DFT results

r2SCAN+U predicts that bismuth magnesium iron oxide (BiMg30FeO32) (P4/mmm) has a volume of 9.7 Å³/atom. r2SCAN+U gives FeKCl2F (P4/mmm) a distance to the next valence band of its spin of 1.14 eV. r²SCAN predicts that ZrAu6In intermetallic (C2/m) has a resistivity times mean free path along worst axis of 39.2 ×10⁻¹⁶ Ω m². r²SCAN predicts that CaBa3Sb2O9 (P-3m1) has a quadrupole coupling size (Sb) of 91.1 MHz and a highest NQR line (Sb) of 27.3 MHz. r²SCAN predicts that IrPt2Ag intermetallic (R-3m) has a states at the Fermi level per eV per atom of its element (Ir 5d) of 1.21, a states at the Fermi level per eV per atom of its element (Pt 5d) of 0.79 and a states at the Fermi level per eV per atom of its element (Ag 4d) of 0.066. r²SCAN predicts that FeRh6Cu intermetallic (P4/mmm) has a nearest neighbours (Fe–Rh) of 2.66 Å, a nearest neighbours (Rh–Rh) of 2.66 Å and a nearest neighbours (Rh–Cu) of 2.67 Å. r²SCAN predicts that Zr2Rh3Al intermetallic (P63/mmc) has a width of hyperbolic range of 0.00 eV and a mean interband ε2 from 800 to 2500 nm of 47. r²SCAN predicts that Mn3Sc3S8 (C2/m) has a hole mass (along a) of 1.2 m_e, a hole mass (along b) of 3.9 m_e and a hole mass (normal to the ab plane) of 17 m_e. r2SCAN shifted to the HSE06 gap predicts that ScCd2SbO6 (R3) has a refractive index at 589 nm (across c) of 2.07 and a refractive index at 589 nm (along c) of 2.02. r2SCAN+U gives calcium iron neptunium oxide (Ca2FeNpO6) (P-1) a mean electron effective mass of 7.20 m_e. r2SCAN + spin-orbit coupling gives K2N2O5 (P1) a valence spin splitting of 1 meV and a conduction spin splitting of 1 meV. r²SCAN gives europium hexaboride (Pm-3m) an interband ε2 (0.5 eV) of 16, an interband ε2 (0.75 eV) of 20, an interband ε2 (1 eV) of 11, an interband ε2 (1.25 eV) of 6.3, an interband ε2 (1.5 eV) of 3.9 and an interband ε2 (2 eV) of 2.3. r²SCAN gives BaMg2Ag (Cmcm) an elastic constant (C44) of 13.4 GPa, an elastic constant (C55) of 26.8 GPa and an elastic constant (C66) of 18.6 GPa. r²SCAN predicts that scandium magnesium cobalt boride (Sc2MgCo5B2) (P4/mbm) has a magnetisation of 0.024 T and a spin polarisation at Fermi level of -6 %. r²SCAN predicts that rubidium orthosilicate (P-1) has a formation energy of -2.15 eV/atom. r²SCAN gives yttrium platinum zinc silicide (Y2Pt4ZnSi3) (P-4m2) (remark: metallic, and in good metals electrons carry most of the heat) a bulk over shear modulus of 4.69, a longitudinal sound speed of 4.40 km/s, a transverse sound speed of 1.79 km/s, a mean sound speed of 2.03 km/s, a Debye temperature of 233 K and a minimum lattice thermal conductivity of 0.66 W/(m K). r²SCAN gives yttrium palladium boride (YPdB4) (I4/mmm) a computed band gap of 0.00 eV. r2SCAN+rVV10 shifted to the HSE06 gap gives Ba5SiSb2 (Pnma) a refractive index at 589 nm (along a) of 3.75, a refractive index at 589 nm (along b) of 3.38 and a refractive index at 589 nm (along c) of 3.56. r²SCAN gives Mg2NbRh2 intermetallic (Cmmm) an interband ε2 (3 eV) of 13 and an interband ε2 (5 eV) of 8.9. r²SCAN gives nickel aluminum germanide (Ni6AlGe) (P4/mmm) a states at the Fermi level per eV per atom of its element (Ni 3d) of 0.73, a states at the Fermi level per eV per atom of its element (Al 3p) of 0.17, a states at the Fermi level per eV per atom of its element (Ge 4s) of 0.031 and a states at the Fermi level per eV per atom of its element (Ge 4p) of 0.22. r2SCAN+U predicts that Ca3Fe2Ge3O12 (Ia-3d) has a bulk modulus of 141 GPa. r2SCAN+rVV10 gives Cd5MgAs2Cl6 (P-3m1) a hole mass (in the ab plane) of 9.9 m_e. r²SCAN predicts that Sc2Zr3Al3 intermetallic (Pm) has a largest spin moment within a sphere of 0.63 μB. r²SCAN predicts that La3CuAl (C2/m) has a volume of 28.2 Å³/atom. r2SCAN + spin-orbit coupling gives barium calcium tungsten oxide (C2/m) a valence spin splitting of 0.00 meV, a valence spin splitting coefficient α of 0.00 eV Å, a conduction spin splitting of 0.00 meV and a conduction spin splitting coefficient α of 0.00 eV Å. r²SCAN gives CuSbOSe (Pmc21) a mean electron effective mass of 0.58 m_e. r2SCAN + spin-orbit coupling predicts that TlSeO3 (P21/c) has a valence spin splitting of 0.00 meV, a valence spin splitting coefficient α of 0.00 eV Å, a conduction spin splitting of 0.00 meV and a conduction spin splitting coefficient α of 0.00 eV Å. r2SCAN+rVV10 gives rubidium lithium niobium chloride (RbLiNbCl6) (P-31c) a mean Bader basin volume (Rb) of 28.7 Å³, a mean Bader basin volume (Li) of 3.5 Å³, a mean Bader basin volume (Nb) of 12.1 Å³ and a mean Bader basin volume (Cl) of 32.5 Å³. r2SCAN+rVV10 gives barium lead chloride (BaPb3Cl8) (I4/mmm) a nearest neighbours (Pb–Cl) of 3.02 Å and a nearest neighbours (Ba–Cl) of 3.12 Å. r2SCAN+U+rVV10 gives cerium vanadium iodide (CeVI6) (P-31m) an electrons per atom (filled shells, Ce 5d) of 2.2, an electrons per atom (filled shells, Ce 4f) of 1.1, a band centre from the valence band top (filled shells, Ce 4f) of -0.87 eV, an electrons per atom (filled shells, V 3d) of 3.7, a band centre from the valence band top (filled shells, V 3d) of -0.91 eV and an electrons per atom (filled shells, I 5p) of 5.2. r²SCAN predicts that barium tin antimonide (Ba4SnSb) (I41/amd) has a nearest neighbours (Ba–Sn) of 3.60 Å and a nearest neighbours (Ba–Sb) of 3.62 Å. r²SCAN predicts that Cu2O2F (I4/mmm) has a mean Bader basin volume (Cu) of 9.6 Å³, a mean Bader basin volume (O) of 13.4 Å³ and a mean Bader basin volume (F) of 17.7 Å³.